{"compound": "an isolated pair of neutral Ge and I atoms", "system": "lowest electronic state found, relative to the separate atoms", "method": "scalar-relativistic Hartree-Fock", "remark": "not checked against measurements", "interaction potential at an internuclear distance of 1.3 Å [eV]": 57.57, "interaction potential at an internuclear distance of 1.4 Å [eV]": 39.04, "interaction potential at an internuclear distance of 1.5 Å [eV]": 26.22, "interaction potential at an internuclear distance of 1.6 Å [eV]": 17.24, "interaction potential at an internuclear distance of 1.8 Å [eV]": 6.555, "interaction potential at an internuclear distance of 2 Å [eV]": 1.456}
{"compound": "helium–tin neutral-atom pair in isolation", "system": "lowest electronic state found, relative to the separate atoms", "method": "scalar-relativistic Hartree-Fock", "remark": "not checked against measurements", "interaction potential at an internuclear distance of 1.4 Å [eV]": 4.474, "interaction potential at an internuclear distance of 1.5 Å [eV]": 3.074, "interaction potential at an internuclear distance of 1.6 Å [eV]": 2.149, "interaction potential at an internuclear distance of 1.8 Å [eV]": 1.100, "interaction potential at an internuclear distance of 2 Å [eV]": 0.586, "interaction potential at an internuclear distance of 2.2 Å [eV]": 0.317}
{"compound": "carbon–barium neutral-atom pair in isolation", "system": "lowest electronic state found, relative to the separate atoms", "method": "scalar-relativistic PBE0", "remark": "not checked against measurements", "interaction potential at an internuclear distance of 1.6 Å [eV]": 0.868, "interaction potential at an internuclear distance of 1.8 Å [eV]": -1.388, "interaction potential at an internuclear distance of 2 Å [eV]": -2.338}
{"compound": "arsenic–antimony neutral-atom pair in isolation", "system": "lowest electronic state found, relative to the separate atoms", "method": "scalar-relativistic Hartree-Fock", "remark": "not checked against measurements", "interaction potential at an internuclear distance of 1.3 Å [eV]": 53.99, "interaction potential at an internuclear distance of 1.4 Å [eV]": 35.86, "interaction potential at an internuclear distance of 1.5 Å [eV]": 23.51, "interaction potential at an internuclear distance of 1.6 Å [eV]": 15.02, "interaction potential at an internuclear distance of 1.8 Å [eV]": 5.321, "interaction potential at an internuclear distance of 2 Å [eV]": 1.266}